{"compound": "freestanding (001)-oriented tetragonal Hf0.5Zr0.5O2 (P42/nmc) thin film with a thickness of 6 cation layers", "system": "pristine surface, alternating planes of hafnium and zirconium, indexed using lattice parameters 3.6, 3.6 and 5.2 Å", "method": "one-shot HSE06 on r2SCAN+rVV10 orbitals and geometries", "remark": "not checked against measurements; the k-mesh can miss a band edge", "E_ea relative to the bulk conduction-band edge (mean of both sides) [eV]": 2.89}
{"compound": "α-cristobalite SiO2(101) with 4.9 Q³ silanols per nm²", "system": "ordered monolayer of the aminosilane C10H16F9NSi (O-H* + R-SiMe2(NMe2) → O-SiMe2R* + HNMe2, R = 1H,1H,2H,2H-perfluorohexyl), grafting density 2.45 molecules/nm², 2 per simulation cell", "method": "rev-vdW-DF2", "remark": "not checked against measurements", "monolayer formation energy per molecule from the uncoated substrate and the vapor (negative values favorable) [eV]": -1.11, "ΔE_rxn per unit area (vs uncoated surface + gas, negative if exothermic) [eV/nm²]": -2.7}
{"compound": "ZnO (P63mc) with F on 6.25% of the O sites (2.6×10²¹ cm⁻³)", "system": "periodic array of neutral dopants, at the undoped r2SCAN lattice", "method": "r²SCAN", "remark": "not checked against measurements", "average linear lattice expansion if the cell were free to relax [%]": 0.591, "strain along the c axis if the cell were allowed to relax [%]": 0.700, "stress-free strain perpendicular to c [%]": 0.537, "Δa/a per unit doping concentration [Å^3]": 2.23, "computed bandgap shift caused solely by the dopants' lattice strain [eV]": -0.028}
{"compound": "precursor complex in the gas-phase ligand metathesis of MoCl4 with SiH3N(CH3)2 yielding Mo(N(CH3)2)Cl3 and SiH3Cl", "system": "triplet state", "method": "ωB97X-D3(BJ)", "Si–Cl distance (bond formed in the reaction) [angstrom]": 3.21, "Mayer bond order of the Si–Cl bond formed in the reaction": 0.04}
{"compound": "a-MoO3 with 4.1 OH/nm² (Mo native oxide model)", "system": "reaction O-[C3H9Si]* + Hf(NMe2)4 → O-Hf(NMe2)3* + [C3H9Si]NMe2 (Hf(NMe2)4 = tetrakis(dimethylamido)hafnium) at a full inhibitor layer of (dimethylamino)trimethylsilane (bound by SiMe3(NMe2) + H* → SiC3H9* + C2H7N; 2.7 per nm²), less one molecule per cell,, 1.46 nm² supercell, gas pressure 10 Pa", "method": "transition-state theory on HSE06-D3(BJ)//r2SCAN+rVV10", "remark": "not checked against measurements; from a constrained structure, not a true saddle; its electronic state is in doubt; may be too low, as electrons probably enter the slab's coarsely sampled conduction band; one patch of a glass that a learned potential made; with estimated vibrations", "log10 of the rate constant from the adsorbed state in s⁻¹ at 250 °C": -15.6}
{"compound": "aqueous acid attack by H3O⁺ on cluster-modeled SiBN (Si(OH)3-NHBH2) with hydrolytic Si-N bond rupture", "system": "explicit solvation by 3 further H2O, 1 mol dm⁻³ etchant, by an associative mechanism", "method": "DLPNO-CCSD(T)/CBS//B3LYP-D4 plus ωB97M-V/SMD solvation", "remark": "this method missed its lab check; probably too high, as the hydronium must stay beside the bond", "ΔG of the reactant complex vs. separated reactants (25 °C) [kJ/mol]": 31.4, "ΔG of TS1 for Si-O bond formation at 25 °C with respect to the separate reactants [kJ/mol]": 90.4, "ΔG(INT) vs. separated reactants (adduct, 25 °C) [kJ/mol]": 72.0, "ΔG(TS2, Si–N cleavage + 2 H transfers) vs. separated reactants at 25 °C [kJ/mol]": 75.0, "G_rel of the product complex (25 °C, reference: infinitely separated reactants) [kJ/mol]": 2.7}
{"compound": "amorphous InGaZnO4 surface with OH at an areal density of 6.9 nm⁻²", "system": "surface O atom (bonded to H and Zn, and to Si of the adsorbate; donating an H bond to O; 0.8 Å below the adsorbate-free surface's top heavy atom; one of 2 alike) beside intact adsorbed Si2Cl6, coverage = 0.86/nm2", "method": "r2SCAN on r2SCAN+rVV10 geometries", "remark": "one small patch, and a learned potential made the glass; the surface is metastable, as it has a lower form; at best metastable, as a reacted form is lower; a bond of the surface opens", "initial-state Bader charge of O (no core hole) [e]": -1.44, "O Bader charge (core-hole state, incl. hole charge) [e]": -0.98, "initial-state O 1s CLS range over like atoms (max − min) [eV]": 0.05}
{"compound": "bare Cu(111)", "system": "MoO2Cl2 adsorbed on a full inhibitor layer of pyridine (bound by pyridine → C5H4N* + ½ H2; 4.7 per nm²), less one molecule per cell,, 1.48 nm² cell, gas at 10 Pa", "method": "transition-state theory on rev-vdW-DF2//r2SCAN+rVV10", "remark": "not checked against measurements; the inhibitors move aside, over an unknown barrier; with estimated vibrations", "log10 θ_eq of the intact molecule at 400 °C, neglecting reactions": -5.6}